According to MACE-MPA-0 (machine-learned potential), a (100)-oriented surface of Pd1 Pt1 Si1 (I-4m2, no. 119) (slab thickness = 8.1 Å) (remark: doubtful) has a surface energy of 1.29 J/m2.
According to PET-OMAD-S (machine-learned potential), a (110)-oriented surface of Ge2 Si2 V1 W1 (P4/mmm, no. 123) (slab thickness = 9.1 Å) has a surface energy of 1.96 J/m2.
According to r2SCAN meta-GGA, a (110)-oriented surface of Ni2 Pd1 Pt1 (Pmmm, no. 47) (slab thickness = 6.5 Å) (remark: doubtful: it includes the strain energy of another functional's geometry) has a surface energy of 1.66 J/m2.
At the DFT (PBEsol) level, the (10-11) surface of Ag (R-3m) (4.9 Å film) shows a surface energy of 1.02 J/m2. As measured, Ag (Fm-3m) has a mean surface energy of 1.14 J/m² (crystal-vapour).
According to SevenNet-l3i5 (machine-learned potential), the (11-20) surface of CdHgSTe (P3m1) (4.4 Å film) has a surface energy of 0.06 J/m2.
At the LAK level, a (001)-oriented surface of In1 N2 Sc1 (I4_1/amd, no. 141) (slab thickness = 9.1 Å) (remark: doubtful: it includes the strain energy of another functional's geometry) shows a surface energy of 0.98 J/m2.
At the DFT (PBE) level, a (11-20)-oriented surface of In2 P1 Sb1 Sr1 (P6_3mc, no. 186) (slab thickness = 8.8 Å) shows a surface energy of 0.52 J/m2.
According to DFT (PBE), a (110)-oriented surface of hafnium(IV) silicate (I4_1/amd, no. 141) (slab thickness = 7.0 Å) has a surface energy of 1.20 J/m2.
According to DFT (PBE), the (11-20) surface of Cd2ZnTe3 (P3m1) (4.6 Å film) has a surface energy of 0.15 J/m2.
At the DFT (PBE) level, a (100)-oriented surface of magnesium titanium trioxide (C2/m, no. 12) (slab thickness = 19.0 Å) shows a surface energy of 0.25 J/m2.
According to DFT (PBEsol), a (001)-oriented surface of aluminum orthotantalate (C2/m, no. 12) (slab thickness = 18.5 Å) has a surface energy of 0.90 J/m2.
According to WC, a (110)-oriented surface of Ge1 Mo1 Si1 (I4mm, no. 107) (slab thickness = 4.6 Å) (remark: doubtful: it includes the strain energy of another functional's geometry) has a surface energy of 2.05 J/m2.
According to PBE+U, a (010)-oriented surface of magnesium metavanadate (C2/m, no. 12) (slab thickness = 6.9 Å) (remark: doubtful: it includes the strain energy of another functional's geometry) has a surface energy of 0.53 J/m2.
According to PET-OMAD-S (machine-learned potential), the (010) surface of CaMgC2N4 (C2/m) (8.6 Å film) has a surface energy of 0.65 J/m2.
According to DFT (PBEsol), a (0001)-oriented surface of hcp cobalt metal (slab thickness = 11.9 Å) has a surface energy of 2.52 J/m2. Experiment gives Co (β (HCP), P63/mmc) a mean surface energy of 2.1 J/m².
At the DFT (PBE) level, a (001)-oriented surface of gold (slab thickness = 4.1 Å) (remark: doubtful: it includes the strain energy of another functional's geometry) shows a surface energy of 1.30 J/m2. In experiments on Au (Fm-3m), the mean surface energy is 1.35 J/m² (solid-vapor).